First-principles data

| Formula | Space group | Functional | Remark | Enthalpy of formation [eV/atom] |
|---|---|---|---|---|
| Pt7Ag | Fm-3m | r²SCAN+rVV10 | - | -0.02 |
| Rh7Ag | Fm-3m | LDA | doubtful: it includes the strain energy of another functional's geometry | 0.17 |
| La8Sb2Te4SeS | C2/m | optB88-vdW | doubtful: it includes the strain energy of another functional's geometry | -1.68 |
| Ta6GaSi | P-6m2 | PET-OMAD-S (machine-learned potential) | - | -0.13 |
| NiOF3 | C2/m | rVV10 | - | -1.27 |
| NbMoCr2N2 | P4mm | WC | doubtful: it includes the strain energy of another functional's geometry | -0.64 |
| SnZn3S2Se2 | Cmm2 | HSE | doubtful: it includes the strain energy of another functional's geometry | -0.63 |
| K2LaRuO6 | Fm-3m | GGA-PBEsol | - | -1.82 |
| Sc4TiNi5 | P4/mmm | MACE-MPA-0 (machine-learned potential) | - | -0.47 |
| C23H12F3NO6Te4 | P-1 | rVV10 | - | -0.28 |
| VSn3Se8 | P-3m1 | vdW-DF-cx | doubtful: it includes the strain energy of another functional's geometry | -0.43 |
| Sn2HgZnS4 | R3m | MACE-MPA-0 (machine-learned potential) | - | -0.33 |
| Li2CdSiS2Se2 | Fmm2 | LDA | doubtful: it includes the strain energy of another functional's geometry | -0.92 |
| MgBe2S3 | Cc | PET-MAD-S 1.6 (machine-learned potential) | - | -1.34 |
| Hf5ZrC4N2 | C2/m | GGA-PBEsol | - | -1.38 |
| MoZn7 | Fm-3m | MACE-MPA-0 (machine-learned potential) | - | -0.01 |
| MnNi2Sb | P4/mmm | r²SCAN | - | -0.17 |
| YPd2Ge2 | I4/mmm | r²SCAN-L | - | -0.75 |
| LaBiAl2O6 | P-3m1 | GGA-PBEsol | - | -2.59 |
| AuIn5S4Se4 | P-42m | SevenNet-0 (machine-learned potential) | - | -0.49 |
| CClN | R3m | LDA | doubtful: it includes the strain energy of another functional's geometry | 0.33 |
| Y2ScHf3Ir6 | Immm | r²SCAN+SOC | - | -0.92 |
| Ba6AlPbSb | P-6 | r²SCAN | - | -0.66 |
| Cr2Rh3 | I4/mmm | TM | doubtful: it includes the strain energy of another functional's geometry | 0.12 |